Calculated properties

Crystal, Case, Method, Remark, E(adsorbed products) − E(separated reactants) [eV]
bare TiN(100), "reaction [C2H5S]* + MoCl5 → Cl* + [C2H5S]MoCl4* at a full inhibitor layer of ethanethiol (bound by EtSH → C2H5S* + ½ H2; 5.0 per nm²), 1.78 nm² cell", optB88-vdW//r²SCAN+rVV10, not checked against measurements; in the adsorbed product the ligand only bridges to the surface; other bonds change too, -2.30